DFT results

* tetragonal SnCdAg2Te4 (space group I-42m, #121): r²SCAN+rVV10 net spin moment 0.0 Bohr magnetons per atom
* YNiB4 (space group I4/mmm): r²SCAN+rVV10 modulus of elasticity in shear 150 GPa, E 360 GPa
* triclinic Ga2BaSiSe6 (space group P1, #1): DD-RSH-CAM with spin-orbit coupling calculated smallest vertical gap relative to the band gap E_g, both from DD-RSH-CAM 0.22 eV
* Ca3Ga2Si2 (space group Immm): r2SCAN mean energy for a set of vacant lattice sites 1.67 eV